Computed values

The reaction Ga-O-H* + SiMe3(NMe2) → Ga-O-SiMe3* + HNMe2 (next cycle's ligand exchange; following O-H* + GaMe3 → O-GaMe2* + CH4 and then O-GaMe2* + H2O → O-GaMe(OH)* + CH4 and then O-GaMe(OH)* + H2O → O-Ga(OH)2* + CH4; the grafted Ga is bonded to one O and one OH of the surface) on (101)-oriented alpha-cristobalite SiO$_{2}$ with a silanol number of 4.9 OH/nm2 (all single silanols) (slab area 1.63 nm² per cell) was studied in r2SCAN+rVV10 (remark: this method missed its lab check on barriers; a higher saddle may lie on the way; the barrier may be largely the molecule's release from another site; the starting surface has a lower form), where its energy barrier relative to the adsorbed reactants equals 1.30 eV, its E(TS) − E(separated reactants) equals -0.15 eV and its back-reaction barrier from the surface-bound products equals 0.99 eV.